Calculated properties

formula, system, theory, remark, total spin magnetisation in charge state 0 [Bohr magnetons]
"C dangling bond (backed by three Si, a C adatom over a second-layer C) with added OH near the interface of SiO2 on the polar faces of 4H-SiC", "0.4 Å into the amorphous SiO2 from interface 1, the Si face, (0001), of 4H-SiC against SiO2", hybrid DFT (HSE06), one site in one model; its depth differs with its charge, 0.00